Simulation summary

Crystal & Symmetry & Case & Functional & VBM depth below vacuum [eV] \\
\hline
Ge3 Na1 P3 & Pmc2$_{1}$, #26 & (010)-oriented surface, outermost layer NaP, subsurface Ge, from the bulk band edges & HSE & 4.87 \\
Ag1 Cd2 In1 Se4 & I$\bar{4}$2m, #121 & (001)-oriented surface, outermost layer a half-occupied layer of Cd, subsurface 2 Se, from the bulk band edges & r2SCAN+rVV10 & 5.45 \\